## quartz (silicon(IV) oxide) (No. 154), Cr substituting for Si (CrSi)
hybrid DFT (HSE06) results
shortest Cr–O separation, defect charge -2: 1.96 Å
Cr off-site displacement, q = -2: 0.18 Å

## rutile tin(IV) oxide (No. 136), Cr interstitial defect (Cr_i)
hybrid DFT (HSE06) results
remark: this charge state isn't settled
shortest Cr–O separation, defect charge +3: 1.89 Å